Computed values

[DFT (PBE)] TiFe6Co3 (P4/mmm): magnetic moment = 1.91 μB per atom
[r2SCAN meta-GGA] Sr₇Co₂O₁₀ (Imm2, #44) (remark: the magnetic order is undecided): largest atomic moment = 2.16 μB, magnetisation = 0.20 T, size of the spin polarisation at Fermi level = 65 %, lead of parallel spins over the best other order = 0.0 meV per magnetic atom
[HSE06 hybrid DFT] AgInS2 (R-3m): computed least direct gap = 0.92 eV; vs lab value: AgInS2 (tetragonal chalcopyrite, I-42d): band gap 1.87 eV
[r2SCAN meta-GGA] BaMgZnBi₂ (P2/m, #10): density = 6.56 g/cm³, energy above competing phases = 35 meV/atom, cohesive energy = 2.58 eV/atom
[evGW0] ZnSO4 (Pnma): computed band gap = 7.98 eV
[r²SCAN+rVV10] CrWI6 (R3): density = 5.95 g/cm³, energy above competing phases = 59 meV/atom, cohesive energy = 2.96 eV/atom
[HSE06 hybrid DFT] Hf₂O₃(OH)₂ (P2₁/m, #11): formation energy = -2.67 eV per atom
[r2SCAN meta-GGA] LuThN2 (I41/amd): shear modulus = 104 GPa, Young's modulus = 263 GPa
[r²SCAN+U] V3O5 (Cmc21): density = 4.33 g/cm³; vs lab value: V3O5 (P2/c): density 4.73 g/cm³
[r2SCAN meta-GGA] pyrochlore Ca₂Os₂O₇: formation energy = -1.96 eV per atom
[r²SCAN+rVV10] In(OH)₃ (Cc, #9): volume = 8.6 Å³ per atom
[r²SCAN+rVV10] LuAcS3 (Pnma): mass that the first step gives off as S = 5.1 %
[r2SCAN meta-GGA] RbBr2Cl (P4/mmm): volume = 43.1 Å³ per atom
[r²SCAN+U fit to orders, Monte Carlo] NiCO₃ (R3̄c, #167): Néel temperature by the fit to orders = 17 K; vs lab value: Néel temperature 30 K
[r2SCAN meta-GGA] CrCoBe₄ (F4̄3m, #216): largest atomic moment = 2.51 μB, magnetisation = 0.67 T, size of the spin polarisation at Fermi level = 80 %, lead of parallel spins over the best other order = 149 meV per magnetic atom
[r2SCAN meta-GGA] Ti₂CO (R3̄m, #166): magnetic moment = 0.00 μB per atom